r²SCAN predicts that Nb incorporated on the W sublattice (NbW) (7-fold site) in MoW2O8 [Amm2, No. 38] (on 1 of 6 sublattice sites) has a density of states within about 0.4 eV of the Fermi level of 0.217 states/eV per atom.
TM predicts that Na incorporated on the Hf sublattice (NaHf) in zircon-type HfSiO4 (on 1 of 6 sublattice sites) (remark: doubtful: the moment doesn't fit the electron count, so bands are partly filled on this k-mesh) has a net spin moment of the cell of 2.78 μB and a largest spin moment on one atom of 0.403 μB.
HSE06 gives Ga incorporated on the Fe sublattice (GaFe) in LaFeCN [P4/nmm, No. 129] (on 1 of 8 sublattice sites) a density of states within about 0.4 eV of the Fermi level of 0.188 states/eV per atom, a spin polarisation near the Fermi level of 23.37 %, a net spin moment of the cell of 17.86 μB and a largest spin moment on one atom of 2.979 μB.
r²SCAN gives a (11-20) slab of Ba2PdSe [R-3m, No. 166] (4.6 Å slab) an electron affinity of 1.9 eV.
MACE-MPA-0 (machine-learned potential) predicts that Pu4Se3S [Pm-3m, No. 221] has a volume of 25 Å³ per atom.
r²SCAN gives a (1 1 1) slab of cubic Mg2Si (14.6 Å slab) an electron affinity of 2.6 eV.
DD-RSH-CAM predicts that NaAgCl6 [P-1, No. 2] has a computed widest gap near the Fermi level of 2.413 eV and a computed gap between filled and empty levels of 1.797 eV.
PET-OMat-S (machine-learned potential) gives neutral Kr in an interstitial position (Kr_i) in Sr2Rh4CuSb3 [P-4m2, No. 115] (30-site supercell, all Δμ = 0 relative to the elemental phases) a defect formation energy of 4.5 eV.
HSE06 gives Na6H2Cl3F [Cm] a computed band gap of 4.8 eV.
r²SCAN+rVV10 gives Sb substituting for V in Ta2VO6 [P42/mnm] (1 in 4) (remark: not the ground state; doubtful: the moment doesn't fit the electron count, so bands are partly filled on this k-mesh) a net spin moment of the cell of 8.875 μB and a largest spin moment on one atom of 2.229 μB.
HSE06 predicts that ScBiO3 [P21/c] has a computed smallest direct gap of 4.048 eV.
r²SCAN gives Ir substituting for Si in Hf3Si2 [P4/mbm] (1 in 12) (remark: doubtful) a substitution energy of 0.8 eV.
r²SCAN gives InHf5N4 [C2/m, No. 12] a volume of 14 Å³ per atom.
GGA-PBEsol predicts that a (1 0 0) slab of SnGeO4 [I41md, No. 109] (9.8 Å slab) (remark: doubtful: the cell isn't fully relaxed) has a surface energy of 1.0 J/m².
GGA-PBEsol predicts that La8PtAu2 [C2/m, No. 12] has an elastic Debye temperature of 147.1 K.
r²SCAN gives Rh substituting for Sn in FeSn2 [I4/mcm] (1 in 16) (remark: not the ground state) a density of states within about 0.4 eV of the Fermi level of 0.555 states/eV per atom, a spin polarisation near the Fermi level of -34.18 %, a net spin moment of the cell of 16.05 μB and a largest spin moment on one atom of 2.311 μB.